Computed values

NiCo3F8 [P1] by HSE06 hybrid DFT -> largest unsigned sphere-projected magnetic moment among cobalt sites 2.60 μB, largest unsigned sphere-projected magnetic moment among nickel sites 1.73 μB
SrPuF5 [C2/c] by r2SCAN+U -> magnetic moment per atom 0.00 Bohr magnetons per atom
GdHTe [P-6m2], 155Gd Mössbauer spectrum by r2SCAN meta-GGA -> isomer shift δ at the Gd site referred to a source embedded in SmPd3 0.64 mm/s, quadrupolar coupling constant at the Gd nucleus 2.08 mm/s, zz component of the Gd electric-field-gradient tensor in its principal axis system 4.73 ×10²¹ V/m², gadolinium electric field gradient (EFG) asymmetry parameter 0.00
LaMg5Ga3 [Cmcm] by r2SCAN meta-GGA -> maximum ρλ over the transport axes 32.1 ×10⁻¹⁶ Ω m²